{"formula": "TiNb₄WC₄", "sg": "P1̄", "case": "Hf_Ti, sublattice concentration 1/4", "xc": "r2SCAN", "ΔE_sub [eV]": 0.25}
{"formula": "Hg₂ZnTe₃", "sg": "I4̄m2", "case": "Sb_Te (next to 4 Hg), sublattice concentration 1/15", "xc": "PBEsol", "ΔE_sub [eV]": 0.95}